Relaxed structures from a DFT study of these cases, among others:
- a bilayer of GaSe-type Ga2SeTe (Se-Ga-Ga-Te from the bottom) on GaSe-type Ga2SeTe (Te-Ga-Ga-Se from the bottom) in AbbA BaaB stacking; sites lettered from the bottom, anions in capitals
- a bilayer of GaSe-type Ga2SeTe (Se-Ga-Ga-Te from the bottom) on GaSe-type Ga2SeTe (Te-Ga-Ga-Se from the bottom) in AbbA CbbC stacking; sites lettered from the bottom, anions in capitals
- a bilayer of GaSe-type Ga2SeTe (Se-Ga-Ga-Te from the bottom) on GaSe-type Ga2SeTe (Te-Ga-Ga-Se from the bottom) midway between AbbA BaaB and AbbA CbbC stacking; sites lettered from the bottom, anions in capitals
- a bilayer of GaSe-type Ga2SeTe (Se-Ga-Ga-Te from the bottom) on GaSe-type Ga2SeTe (Te-Ga-Ga-Se from the bottom) in AbbA AccA stacking; sites lettered from the bottom, anions in capitals
- a bilayer of GaSe-type Ga2SeTe (Se-Ga-Ga-Te from the bottom) on GaSe-type Ga2SeTe (Te-Ga-Ga-Se from the bottom) sliding from AbbA BaaB to AbbA CbbC stacking; sites lettered from the bottom, anions in capitals
- a bilayer of GaSe-type Ga2SeTe (Se-Ga-Ga-Te from the bottom) on GaSe-type Ga2SeTe (Te-Ga-Ga-Se from the bottom) with its upper layer shifted 1/6 of the cell's long diagonal from AbbA AccA stacking; sites lettered from the bottom, anions in capitals
- a bilayer of GaSe-type Ga2SeTe (Se-Ga-Ga-Te from the bottom) on GaSe-type Ga2SeTe (Te-Ga-Ga-Se from the bottom) with its upper layer shifted 5/12 of the cell's long diagonal from AbbA AccA stacking; sites lettered from the bottom, anions in capitals
- a bilayer of GaSe-type Ga2SeTe (Se-Ga-Ga-Te from the bottom) on GaSe-type Ga2SeTe (Te-Ga-Ga-Se from the bottom) with its upper layer shifted 7/12 of the cell's long diagonal from AbbA AccA stacking; sites lettered from the bottom, anions in capitals

They can include metastable forms, forms that only their symmetry keeps from distorting, and reference structures, such as a clean host or a free molecule. Many lattices were held, and may come from another functional.

A free-standing sheet (4 Ga, 2 Se and 2 Te atoms), relaxed in r2SCAN+rVV10:
8
Lattice="3.39 -1.9572 0 3.39 1.9572 0 0 0 27" pbc="T T F"
Te 0 0 6.653
Ga 2.26 0 7.983
Ga 2.26 0 10.412
Se 0 0 11.503
Se 0 0 15.497
Ga 4.52 0 16.588
Ga 4.52 0 19.017
Te 0 0 20.347

A free-standing sheet (4 Ga, 2 Se and 2 Te atoms), relaxed in r2SCAN+rVV10 with the layers' lateral shift held:
8
Lattice="3.39 -1.9572 0 3.39 1.9572 0 0 0 27" pbc="T T F"
Te 0.016 0 6.818
Ga 2.276 0 8.148
Ga 2.246 0 10.576
Se 6.762 0 11.667
Se 1.148 0 15.333
Ga 5.664 0 16.424
Ga 5.634 0 18.852
Te 1.114 0 20.182

A free-standing sheet (4 Ga, 2 Se and 2 Te atoms), relaxed in r2SCAN+rVV10:
8
Lattice="3.39 -1.9572 0 3.39 1.9572 0 0 0 27" pbc="T T F"
Te 0 0 7.012
Ga 2.26 0 8.342
Ga 2.26 0 10.771
Se 0 0 11.86
Se 2.26 0 15.14
Ga 0 0 16.229
Ga 0 0 18.658
Te 2.26 0 19.988

A free-standing sheet (4 Ga, 2 Se and 2 Te atoms), relaxed in r2SCAN+rVV10 with the layers' lateral shift held:
8
Lattice="3.39 -1.9572 0 3.39 1.9572 0 0 0 27" pbc="T T F"
Te 6.771 0 6.986
Ga 2.25 0 8.315
Ga 2.27 0 10.744
Se 0.01 0 11.834
Se 2.815 0 15.166
Ga 0.555 0 16.256
Ga 0.575 0 18.685
Te 2.835 0 20.014

A free-standing sheet (4 Ga, 2 Se and 2 Te atoms), relaxed in r2SCAN+rVV10 with the layers' lateral shift held:
8
Lattice="3.39 -1.9572 0 3.39 1.9572 0 0 0 27" pbc="T T F"
Te 6.776 0 6.966
Ga 2.256 0 8.295
Ga 2.266 0 10.724
Se 0.002 0 11.814
Se 3.388 0 15.186
Ga 1.124 0 16.276
Ga 1.134 0 18.705
Te 3.394 0 20.034

A free-standing sheet (4 Ga, 2 Se and 2 Te atoms), relaxed in r2SCAN+rVV10 with the layers' lateral shift held:
8
Lattice="3.39 -1.9572 0 3.39 1.9572 0 0 0 27" pbc="T T F"
Te 0.007 0 7.012
Ga 2.267 0 8.341
Ga 2.256 0 10.77
Se 6.771 0 11.86
Se 3.964 0 15.14
Ga 1.699 0 16.23
Ga 1.688 0 18.659
Te 3.948 0 19.988

A free-standing sheet (4 Ga, 2 Se and 2 Te atoms), relaxed in r2SCAN+rVV10:
8
Lattice="3.39 -1.9572 0 3.39 1.9572 0 0 0 27" pbc="T T F"
Te 0 0 7.067
Ga 2.26 0 8.396
Ga 2.26 0 10.825
Se 0 0 11.914
Se 4.52 0 15.086
Ga 2.26 0 16.175
Ga 2.26 0 18.604
Te 4.52 0 19.933

A free-standing sheet (4 Ga, 2 Se and 2 Te atoms), relaxed in r2SCAN+rVV10 with the layers' lateral shift held:
8
Lattice="3.39 -1.9572 0 3.39 1.9572 0 0 0 27" pbc="T T F"
Te 6.764 0 6.819
Ga 2.244 0 8.148
Ga 2.273 0 10.577
Se 0.019 0 11.668
Se 5.631 0 15.332
Ga 3.377 0 16.423
Ga 3.406 0 18.852
Te 5.666 0 20.181

A free-standing sheet (4 Ga, 2 Se and 2 Te atoms), relaxed in rev-vdW-DF2:
8
Lattice="3.4169 -1.9727 0 3.4169 1.9727 0 0 0 28" pbc="T T F"
Te 0 0 7.142
Ga 2.278 0 8.489
Ga 2.278 0 10.939
Se 0 0 12.053
Se 0 0 15.947
Ga 4.556 0 17.061
Ga 4.556 0 19.511
Te 0 0 20.858

A free-standing sheet (4 Ga, 2 Se and 2 Te atoms), relaxed in rev-vdW-DF2 with the layers' lateral shift held:
8
Lattice="3.4169 -1.9727 0 3.4169 1.9727 0 0 0 28" pbc="T T F"
Te 0.015 0 7.293
Ga 2.292 0 8.64
Ga 2.266 0 11.09
Se 6.817 0 12.205
Se 1.156 0 15.795
Ga 5.707 0 16.91
Ga 5.68 0 19.36
Te 1.124 0 20.707

A free-standing sheet (4 Ga, 2 Se and 2 Te atoms), relaxed in rev-vdW-DF2:
8
Lattice="3.4169 -1.9727 0 3.4169 1.9727 0 0 0 28" pbc="T T F"
Te 0 0 7.486
Ga 2.278 0 8.834
Ga 2.278 0 11.284
Se 0 0 12.398
Se 2.278 0 15.602
Ga 0 0 16.716
Ga 0 0 19.166
Te 2.278 0 20.514

A free-standing sheet (4 Ga, 2 Se and 2 Te atoms), relaxed in rev-vdW-DF2 with the layers' lateral shift held:
8
Lattice="3.4169 -1.9727 0 3.4169 1.9727 0 0 0 28" pbc="T T F"
Te 6.827 0 7.458
Ga 2.271 0 8.805
Ga 2.285 0 11.256
Se 0.006 0 12.369
Se 2.841 0 15.631
Ga 0.563 0 16.744
Ga 0.576 0 19.195
Te 2.854 0 20.542

A free-standing sheet (4 Ga, 2 Se and 2 Te atoms), relaxed in rev-vdW-DF2 with the layers' lateral shift held:
8
Lattice="3.4169 -1.9727 0 3.4169 1.9727 0 0 0 28" pbc="T T F"
Te -0.001 0 7.451
Ga 2.277 0 8.799
Ga 2.281 0 11.249
Se 6.832 0 12.363
Se 3.419 0 15.637
Ga 1.136 0 16.751
Ga 1.14 0 19.201
Te 3.418 0 20.549

A free-standing sheet (4 Ga, 2 Se and 2 Te atoms), relaxed in rev-vdW-DF2 with the layers' lateral shift held:
8
Lattice="3.4169 -1.9727 0 3.4169 1.9727 0 0 0 28" pbc="T T F"
Te 0.007 0 7.511
Ga 2.285 0 8.858
Ga 2.275 0 11.309
Se 6.823 0 12.422
Se 3.997 0 15.578
Ga 1.712 0 16.691
Ga 1.702 0 19.142
Te 3.979 0 20.489

A free-standing sheet (4 Ga, 2 Se and 2 Te atoms), relaxed in rev-vdW-DF2:
8
Lattice="3.4169 -1.9727 0 3.4169 1.9727 0 0 0 28" pbc="T T F"
Te 0 0 7.567
Ga 2.278 0 8.914
Ga 2.278 0 11.365
Se 0 0 12.478
Se 4.556 0 15.522
Ga 2.278 0 16.635
Ga 2.278 0 19.086
Te 4.556 0 20.433

A free-standing sheet (4 Ga, 2 Se and 2 Te atoms), relaxed in rev-vdW-DF2 with the layers' lateral shift held:
8
Lattice="3.4169 -1.9727 0 3.4169 1.9727 0 0 0 28" pbc="T T F"
Te 6.82 0 7.3
Ga 2.265 0 8.647
Ga 2.288 0 11.097
Se 0.017 0 12.211
Se 5.678 0 15.789
Ga 3.407 0 16.903
Ga 3.43 0 19.353
Te 5.709 0 20.7

A free-standing sheet (4 Ga, 2 Se and 2 Te atoms), relaxed in optB86b-vdW:
8
Lattice="3.4078 -1.9675 0 3.4078 1.9675 0 0 0 28" pbc="T T F"
Te 0 0 7.15
Ga 2.272 0 8.499
Ga 2.272 0 10.944
Se 0 0 12.061
Se 0 0 15.939
Ga 4.544 0 17.056
Ga 4.544 0 19.501
Te 0 0 20.85

A free-standing sheet (4 Ga, 2 Se and 2 Te atoms), relaxed in optB86b-vdW with the layers' lateral shift held:
8
Lattice="3.4078 -1.9675 0 3.4078 1.9675 0 0 0 28" pbc="T T F"
Te 0.016 0 7.298
Ga 2.287 0 8.648
Ga 2.259 0 11.093
Se 6.798 0 12.21
Se 1.153 0 15.79
Ga 5.693 0 16.907
Ga 5.665 0 19.352
Te 1.12 0 20.702

A free-standing sheet (4 Ga, 2 Se and 2 Te atoms), relaxed in optB86b-vdW:
8
Lattice="3.4078 -1.9675 0 3.4078 1.9675 0 0 0 28" pbc="T T F"
Te 0 0 7.49
Ga 2.272 0 8.841
Ga 2.272 0 11.286
Se 0 0 12.402
Se 2.272 0 15.598
Ga 0 0 16.714
Ga 0 0 19.159
Te 2.272 0 20.51

A free-standing sheet (4 Ga, 2 Se and 2 Te atoms), relaxed in optB86b-vdW with the layers' lateral shift held:
8
Lattice="3.4078 -1.9675 0 3.4078 1.9675 0 0 0 28" pbc="T T F"
Te 6.809 0 7.46
Ga 2.265 0 8.81
Ga 2.279 0 11.256
Se 0.006 0 12.372
Se 2.834 0 15.628
Ga 0.561 0 16.744
Ga 0.575 0 19.19
Te 2.846 0 20.54

A free-standing sheet (4 Ga, 2 Se and 2 Te atoms), relaxed in optB86b-vdW with the layers' lateral shift held:
8
Lattice="3.4078 -1.9675 0 3.4078 1.9675 0 0 0 28" pbc="T T F"
Te 6.815 0 7.452
Ga 2.271 0 8.802
Ga 2.275 0 11.248
Se 6.814 0 12.364
Se 3.41 0 15.636
Ga 1.133 0 16.752
Ga 1.137 0 19.198
Te 3.409 0 20.548

A free-standing sheet (4 Ga, 2 Se and 2 Te atoms), relaxed in optB86b-vdW with the layers' lateral shift held:
8
Lattice="3.4078 -1.9675 0 3.4078 1.9675 0 0 0 28" pbc="T T F"
Te 0.007 0 7.511
Ga 2.279 0 8.861
Ga 2.268 0 11.306
Se 6.805 0 12.421
Se 3.986 0 15.579
Ga 1.707 0 16.694
Ga 1.697 0 19.139
Te 3.969 0 20.489

A free-standing sheet (4 Ga, 2 Se and 2 Te atoms), relaxed in optB86b-vdW:
8
Lattice="3.4078 -1.9675 0 3.4078 1.9675 0 0 0 28" pbc="T T F"
Te 0 0 7.568
Ga 2.272 0 8.918
Ga 2.272 0 11.363
Se 0 0 12.478
Se 4.544 0 15.522
Ga 2.272 0 16.637
Ga 2.272 0 19.082
Te 4.544 0 20.432

A free-standing sheet (4 Ga, 2 Se and 2 Te atoms), relaxed in optB86b-vdW with the layers' lateral shift held:
8
Lattice="3.4078 -1.9675 0 3.4078 1.9675 0 0 0 28" pbc="T T F"
Te 6.801 0 7.304
Ga 2.258 0 8.654
Ga 2.283 0 11.099
Se 0.018 0 12.215
Se 5.661 0 15.785
Ga 3.397 0 16.901
Ga 3.422 0 19.346
Te 5.695 0 20.696

A free-standing sheet (4 Ga, 2 Se and 2 Te atoms), relaxed in LDA:
8
Lattice="3.3475 -1.9327 0 3.3475 1.9327 0 0 0 27" pbc="T T F"
Te 0 0 6.75
Ga 2.232 0 8.08
Ga 2.232 0 10.481
Se 0 0 11.578
Se 0 0 15.422
Ga 4.463 0 16.519
Ga 4.463 0 18.92
Te 0 0 20.25

A free-standing sheet (4 Ga, 2 Se and 2 Te atoms), relaxed in LDA with the layers' lateral shift held:
8
Lattice="3.3475 -1.9327 0 3.3475 1.9327 0 0 0 27" pbc="T T F"
Te 0.011 0 6.912
Ga 2.243 0 8.242
Ga 2.223 0 10.643
Se 6.682 0 11.74
Se 1.129 0 15.26
Ga 5.588 0 16.357
Ga 5.568 0 18.758
Te 1.105 0 20.088

A free-standing sheet (4 Ga, 2 Se and 2 Te atoms), relaxed in LDA:
8
Lattice="3.3475 -1.9327 0 3.3475 1.9327 0 0 0 27" pbc="T T F"
Te 0 0 7.131
Ga 2.232 0 8.462
Ga 2.232 0 10.863
Se 0 0 11.961
Se 2.232 0 15.039
Ga 0 0 16.137
Ga 0 0 18.538
Te 2.232 0 19.869

A free-standing sheet (4 Ga, 2 Se and 2 Te atoms), relaxed in LDA with the layers' lateral shift held:
8
Lattice="3.3475 -1.9327 0 3.3475 1.9327 0 0 0 27" pbc="T T F"
Te 6.689 0 7.096
Ga 2.226 0 8.427
Ga 2.237 0 10.828
Se 0.005 0 11.926
Se 2.784 0 15.074
Ga 0.552 0 16.172
Ga 0.563 0 18.573
Te 2.795 0 19.904

A free-standing sheet (4 Ga, 2 Se and 2 Te atoms), relaxed in LDA with the layers' lateral shift held:
8
Lattice="3.3475 -1.9327 0 3.3475 1.9327 0 0 0 27" pbc="T T F"
Te 6.694 0 7.086
Ga 2.23 0 8.417
Ga 2.235 0 10.818
Se 6.694 0 11.916
Se 3.349 0 15.084
Ga 1.112 0 16.182
Ga 1.117 0 18.583
Te 3.349 0 19.914

A free-standing sheet (4 Ga, 2 Se and 2 Te atoms), relaxed in LDA with the layers' lateral shift held:
8
Lattice="3.3475 -1.9327 0 3.3475 1.9327 0 0 0 27" pbc="T T F"
Te 0.006 0 7.155
Ga 2.238 0 8.485
Ga 2.229 0 10.887
Se 6.685 0 11.984
Se 3.915 0 15.016
Ga 1.677 0 16.113
Ga 1.668 0 18.515
Te 3.899 0 19.845

A free-standing sheet (4 Ga, 2 Se and 2 Te atoms), relaxed in LDA:
8
Lattice="3.3475 -1.9327 0 3.3475 1.9327 0 0 0 27" pbc="T T F"
Te 0 0 7.229
Ga 2.232 0 8.56
Ga 2.232 0 10.961
Se 0 0 12.058
Se 4.463 0 14.942
Ga 2.232 0 16.039
Ga 2.232 0 18.44
Te 4.463 0 19.771

A free-standing sheet (4 Ga, 2 Se and 2 Te atoms), relaxed in LDA with the layers' lateral shift held:
8
Lattice="3.3475 -1.9327 0 3.3475 1.9327 0 0 0 27" pbc="T T F"
Te 6.686 0 6.917
Ga 2.223 0 8.247
Ga 2.238 0 10.648
Se 0.012 0 11.745
Se 5.567 0 15.255
Ga 3.341 0 16.352
Ga 3.356 0 18.753
Te 5.589 0 20.083

A free-standing sheet (4 Ga, 2 Se and 2 Te atoms), relaxed in r2SCAN+rVV10 with the layers' lateral shift held:
8
Lattice="3.39 -1.9572 0 3.39 1.9572 0 0 0 27" pbc="T T F"
Te 3.388 1.945 6.894
Ga 2.258 -0.012 8.223
Ga 2.263 0.009 10.652
Se 3.391 -1.942 11.743
Se 3.389 0.474 15.257
Ga 1.127 0.48 16.348
Ga 1.132 0.501 18.777
Te 3.392 0.501 20.106
